Simulation summary

At the rev-vdW-DF2 level, BN (#42) shows an energy relative to the P63/mmc phase of -0.02 meV per atom.
According to PET-OMAD-S (machine-learned potential), Cs<sub>2</sub>Se (#14) has an energy relative to the P63/mmc phase of -28.32 meV per atom.
At the revPBE level, Mg (Fm-3m) (remark: doubtful: it includes the strain energy of another functional's geometry) shows an energy relative to the P63/mmc phase of -1.74 meV per atom.
According to PET-MAD-S 1.6 (machine-learned potential), wurtzite GeC (started as wurtzite) (remark: doubtful: it includes the strain energy of another functional's geometry) has an energy relative to the P63/mmc phase of -427.3 meV per atom.
At the LDA level, InSe (#216) (remark: doubtful: it includes the strain energy of another functional's geometry) shows an energy relative to the P63/mmc phase of 279.0 meV per atom.
At the PBE+D4 level, CuSe (P63mc) (remark: doubtful: it includes the strain energy of another functional's geometry) shows an energy relative to the P63/mmc phase of 18.89 meV per atom.
At the r²SCAN level, FeS (#216) (remark: doubtful: it includes the strain energy of another functional's geometry) shows an energy relative to the P63/mmc phase of -51.03 meV per atom.
At the MACE-MPA-0 (machine-learned potential) level, CuS (P63mc) (remark: doubtful: it includes the strain energy of another functional's geometry) shows an energy relative to the P63/mmc phase of 41.17 meV per atom.
According to PBEsol+D3, GaS (#166) has an energy relative to the P63/mmc phase of 5.58 meV per atom.
According to PET-OMAD-S (machine-learned potential), delta-MoN (#186) (remark: doubtful: it includes the strain energy of another functional's geometry) has an energy relative to the P63/mmc phase of -13.66 meV per atom.
At the PET-OMat-S (machine-learned potential) level, InS (#12) (remark: doubtful: it includes the strain energy of another functional's geometry) shows an energy relative to the P63/mmc phase of 37.70 meV per atom.
According to LDA, Cs2Te (Fm-3m) has an energy relative to the P63/mmc phase of 20.85 meV per atom.
According to PBE+D3, BaCO3 (R3m) (remark: doubtful: it includes the strain energy of another functional's geometry) has an energy relative to the P63/mmc phase of -72.77 meV per atom.
According to optB88-vdW, BP (#187) has an energy relative to the P63/mmc phase of 3.33 meV per atom.
According to LDA, Zn<sub>2</sub>Mg (#15) (remark: doubtful: it includes the strain energy of another functional's geometry) has an energy relative to the P63/mmc phase of 121.4 meV per atom.
At the rVV10 level, β-MoB<sub>2</sub> (remark: doubtful: it includes the strain energy of another functional's geometry) shows an energy relative to the P63/mmc phase of -4.75 meV per atom.
According to PET-OMat-S (machine-learned potential), WC-type VN has an energy relative to the P63/mmc phase of -68.30 meV per atom.
According to AIREBO (force field), C (Fd-3m) (remark: doubtful: it includes the strain energy of another functional's geometry) has an energy relative to the P63/mmc phase of -5.67 meV per atom.
According to MACE-MPA-0 (machine-learned potential), SrO (#129) has an energy relative to the P63/mmc phase of 221.0 meV per atom.
According to AM05, Mn3Ge (Pm-3m) (remark: doubtful: it includes the strain energy of another functional's geometry) has an energy relative to the P63/mmc phase of 30.07 meV per atom.
At the vdW-DF-cx level, ST12 Ge (remark: doubtful) shows an energy relative to the P63/mmc phase of 91.51 meV per atom.
According to PBE, alpha-NaS (#189) (remark: doubtful: it includes the strain energy of another functional's geometry) has an energy relative to the P63/mmc phase of 2.60 meV per atom.
According to r2SCAN+D3(BJ), rutile SnO<sub>2</sub> (remark: doubtful: it includes the strain energy of another functional's geometry) has an energy relative to the P63/mmc phase of -637.2 meV per atom.
At the LDA level, Zn<sub>2</sub>Ti (#227) (started as Fd-3m) (remark: doubtful: it includes the strain energy of another functional's geometry) shows an energy relative to the P63/mmc phase of -8.31 meV per atom.